DD-RSH-CAM predicts that an interstitial copper atom in rhombohedral perovskite lanthanum aluminum oxide (remark: a lower state may be missing; less sure for a partly filled d or f shell; r2SCAN misplaces the host's 4f levels; the host's gap may be too wide; a less sure level; this method missed its lab check) has a (+/0) CTL above the VBM of 5.86 eV and a (+/0) CTL below the CBM of 0.56 eV. G0W0@r2SCAN + r2SCAN relaxation energies gives substitutional gold on the aluminum site in ScAl7N8 (Cm) (alloy with ordered site occupancy, 2a crystallographic site with 4 adjacent nitrogen atoms, 1.91 Å away on average) (remark: spin-orbit coupling matters here, and is left out; less sure for a partly filled d or f shell; the host's gap may be too narrow; not converged with the cell's size; not checked against measurements) a (−/2−) CTL above the VBM of 2.78 eV. HISS predicts that Pt on Si's site next to interstitial Si in diamond cubic Si (Fd-3m) (net spin 1 μB at charge +1 and 0 μB at charge 0) (remark: it has rearranged away from the named sites; this method missed its lab check) has a (+/0) CTL above the VBM of 0.16 eV and a (+/0) CTL below the CBM of 1.26 eV. G0W0@r2SCAN + r2SCAN relaxation energies predicts that substitutional palladium on the germanium site in rutile germanium oxide (remark: less sure for a partly filled d or f shell; the host's gap may be too narrow; not converged with the cell's size; not checked against measurements) has a (0/−) CTL above the VBM of 3.40 eV. r2SCAN+rVV10 on r2SCAN geometries predicts that an additional molybdenum atom in the amorphous Ge2As3Se5 matrix (cell average, taking the minimum-energy configuration from each cell) (remark: not checked against measurements; a learned potential made the glass; the guest binds to a flaw of the glass in some cells; charge or spin leaves the guest in some cells; inside a band) has a (4+/3+) CTL above the VBM of -0.68 eV. HSE06 hybrid DFT gives C on Al's site in alpha-AlF3 (R-3c) (remark: a charge may not be stable; an unsure finite-size correction; the host's gap may be too narrow; this method missed its lab check) a (4−/5−) CTL above the VBM of 10.46 eV and a (4−/5−) CTL below the CBM of 0.08 eV. G0W0@r2SCAN + r2SCAN relaxation energies gives Rh on Ta's site in Ta3N5 (Cmcm) (on the 8f site with 6 N neighbours at a mean 2.09 Å) (remark: less sure for a partly filled d or f shell; a charge may not be stable; an unsure finite-size correction; not converged with the cell's size; not checked against measurements) a (6+/5+) CTL above the VBM of -0.15 eV. HSE06 hybrid DFT predicts that an interstitial cobalt atom in monoclinic arsenic(III) selenide (remark: a lower state may be missing; less sure for a partly filled d or f shell; this method missed its lab check) has a (2+/+) CTL above the VBM of 0.56 eV, a (2+/+) CTL below the CBM of 1.48 eV, a (+/0) CTL above the VBM of 1.64 eV and a (+/0) CTL below the CBM of 0.40 eV. HISS gives substitutional cobalt on the aluminum site in aluminium nitride (AlN) (net spin moment: 5 μB for charge +1, 4 μB for charge 0) (remark: this method missed its lab check) a (+/0) CTL above the VBM of 0.62 eV and a (+/0) CTL below the CBM of 5.99 eV. G0W0@r2SCAN + r2SCAN relaxation energies gives substitutional gold on the hafnium site in zircon-type hafnium orthosilicate (remark: spin-orbit coupling matters here, and is left out; less sure for a partly filled d or f shell; the host's gap may be too narrow; not converged with the cell's size; not checked against measurements) a (+/0) CTL above the VBM of 0.95 eV, a (−/2−) CTL above the VBM of 2.98 eV and a (2−/3−) CTL above the VBM of 5.38 eV. HSEsol gives the tantalum–indium complex (Ta_Hf–In_Hf) in m-hafnium dioxide (lowest-energy structure taken separately for each charge) (remark: not checked against measurements) a (0/−) CTL above the VBM of 4.85 eV, a pressure coefficient of ε(0/-1) − EV of 28 meV/GPa and a d(EC − ET)/dp, 0/-1 level of -17 meV/GPa. r2SCAN meta-GGA gives substitutional carbon on the oxygen site in monoclinic zirconium oxide (O site type: 3 × Zr at mean 2.09 Å, spin polarization 1 μB at q = +5 and 0 μB at q = +4, metastable minimum used for q = +4) (remark: it has rearranged away from the named sites; one charge is never the lowest (negative U); this method missed its lab check) a (5+/4+) CTL above the VBM of 1.86 eV and a (5+/4+) CTL below the CBM of 2.29 eV. HSE06 hybrid DFT predicts that the zirconium–nitrogen complex (Zr_Al–N_O) in corundum (aluminium oxide) (lowest-energy structure taken separately for each charge) (remark: its two charges lie on unlike sites or axes; not checked against measurements) has a (0/−) CTL above the VBM of 6.92 eV, a pressure coefficient of ε(0/-1) − EV of 18 meV/GPa and a d(EC − ET)/dp, 0/-1 level of 33 meV/GPa. HSE06 hybrid DFT gives an interstitial silver atom in FeSi-type ruthenium monosilicide (P213) (remark: an unsure finite-size correction; a lower state may be missing; spin-orbit coupling matters here, and is left out; less sure for a partly filled d or f shell; a charge may not be stable; this method missed its lab check) a (0/−) CTL above the VBM of 0.49 eV and a (0/−) CTL below the CBM of 0.25 eV. r2SCAN meta-GGA predicts that substitutional titanium on the zinc site in zinc-blende ZnS (F-43m) (lowest-energy structure taken separately for each charge) (remark: not checked against measurements) has a (2+/+) CTL above the VBM of 0.52 eV, a pressure coefficient of ε(+2/+1) − EV of -30 meV/GPa and a d(EC − ET)/dp, +2/+1 level of 88 meV/GPa. DD-RSH-CAM gives interstitial Pd in InAl7N8 (Cm) (an ordered alloy) (remark: a lower state may be missing; less sure for a partly filled d or f shell; this method missed its lab check) a (3+/2+) CTL above the VBM of 0.47 eV, a (3+/2+) CTL below the CBM of 4.75 eV, a (2+/+) CTL above the VBM of 1.63 eV, a (2+/+) CTL below the CBM of 3.58 eV, a (+/0) CTL above the VBM of 2.12 eV and a (+/0) CTL below the CBM of 3.10 eV.